Computed values

(11-20)-oriented HfSrP2 surface (space group R3m, rhombohedral), 11.5 Å slab by DFT-LDA -> DOS near E_F (about ±0.2 eV) 0.135 states/eV per atom
(100)-oriented RhIrBaSi2 surface (space group I-4m2, tetragonal), 8.2 Å slab by WC -> DOS near E_F (about ±0.2 eV) 0.477 states/eV per atom
(100)-oriented InNi5 surface (space group Cmmm, orthorhombic), 3.6 Å slab by AM05 -> DOS near E_F (about ±0.2 eV) 1.624 states/eV per atom, spin polarisation in the vicinity of the Fermi level -64.35 %, maximum atom-resolved spin moment 0.531 Bohr magnetons
(100)-oriented Rh2TiSi surface (space group I4/mmm, tetragonal), 7.8 Å slab by GGA-PBEsol -> DOS near E_F (about ±0.2 eV) 0.670 states/eV per atom
HfPdZn2 (space group F-43m), (110) surface, 4.4 Å film by MS-PBEl -> DOS near E_F (about ±0.2 eV) 0.668 states/eV per atom
(010)-oriented Al6Cu5Rh surface (space group Cmmm, orthorhombic), 18.9 Å slab by r²SCAN -> DOS near E_F (about ±0.2 eV) 0.226 states/eV per atom
Ti10Sn7 (space group P-31m), (11-20) surface, 8.1 Å film by HSE -> DOS near E_F (about ±0.2 eV) 0.740 states/eV per atom
AuIn4Sb (space group R-3m), (11-20) surface, 9.2 Å film by HSE12s (remark: doubtful) -> DOS near E_F (about ±0.2 eV) 0.301 states/eV per atom